Simulation summary

| Compound | Symmetry | Case | Functional | c-axis resistivity–mean free path product [10⁻¹⁶ Ω m²] |
|---|---|---|---|---|
| AlB2-type MgB2 | P6/mmm | - | AM05 | 10.50 |
| Ti₃Zn₂Ga | P3̄m1 | with the lattice vectors of Sc₃Zn₂Ga | r²SCAN | 17.07 |